DFT results

Compound & Symmetry & Case & Theory & Result \\
\hline
Pt$_2$Al & Fm-3m, no. 225 & spin-orbit: if heavy & the bands' velocities (r²SCAN, with PBEsol's spin-orbit correction) & r2SCAN plasma frequency 7.40 eV \\
Ti$_5$VC$_4$ & C2/m, no. 12 & - & r2SCAN & r2SCAN plasma frequency 2.67 eV; r2SCAN square-wire resistivity ρ (w = 8 nm, T = 300 K) 74.0 μΩ·cm; phonon-limited resistivity at 77 K from the Ziman formula (r2SCAN) 7.09 μΩ·cm; electron transport lifetime τ$_{tr}$ at 300 K (Drude model, r2SCAN) 8.8 fs; relative temperature coefficient of the electron-phonon resistivity, d(ln ρ)/dT, at 300 K 0.436 % per K; r2SCAN electrical resistivity anisotropy ratio (max/min) 1.94 \\
Na$_3$Au$_2$ & P4$_2$/mnm, no. 136 & - & r2SCAN & r2SCAN plasma frequency 3.87 eV; phonon-limited resistivity at 77 K from the Ziman formula (r2SCAN) 4.05 μΩ·cm; electron transport lifetime τ$_{tr}$ at 300 K (Drude model, r2SCAN) 17.7 fs; r2SCAN phonon-limited TCR at 300 K 0.342 % per K; r2SCAN electrical resistivity anisotropy ratio (max/min) 2.47; phonon-limited resistivity at 300 K along the most conductive direction (r2SCAN) 11.11 μΩ·cm \\
Hf$_3$B$_4$Se & P-6m2, no. 187 & spin-orbit: if heavy & the bands' velocities (r²SCAN, with PBEsol's spin-orbit correction) & r2SCAN plasma frequency 3.32 eV \\